Simulation summary

HfPd2Al [#194] | MS-B86bl (remark: doubtful: it includes the strain energy of another functional's geometry) | E_f -0.9 eV per atom
In4GaP4As [I-4m2] | mBEEF | E_f -0.3 eV per atom